First-principles data

Formula; Symmetry; System; Functional; Remark; Result
Sc₄Ru₃Pd; P4/mmm, #123; -; revTPSS; -; density of states within about 0.4 eV of the Fermi energy 0.607 states/eV per atom
Fe4PdPtB4; P4/m; spins ferromagnetic; DFT-PBEsol; -; "density of states within about 0.4 eV of the Fermi energy 0.723 states/eV per atom; spin polarization near the Fermi level -27.93 %; largest local magnetic moment (spin contribution) 1.833 μB"
MoCo₅Pt₆; Immm, #71; external pressure of 4 GPa; SevenNet-l3i5 (machine-learned potential); -; cell volume per atom 14 A^3/atom
TiMo4Al; C2/m; -1.5% uniaxial strain along [001]; DFT-PBEsol; -; cell volume per atom 15 A^3/atom
C₂₀H₁₈; C2, #5; biaxial ε_∥ = +2.4%, (001) plane; r2SCAN+D3(BJ); -; calculated minimum direct energy gap 3.348 eV
Ti₄MoAl₃; P4/mmm, #123; -; PET-OMat-S (machine-learned potential); -; bulk modulus K 119 GPa
YNiS3; Pnma; -; DFT-PBEsol; -; density of states within about 0.4 eV of the Fermi energy 0.460 states/eV per atom
ZnIn4P4Se; R3m; +1.6% biaxial strain in the (0001) plane; hybrid DFT (HSE06); doubtful: the k-mesh, or the interpolation on it, may be too coarse; calculated band gap 1.3 eV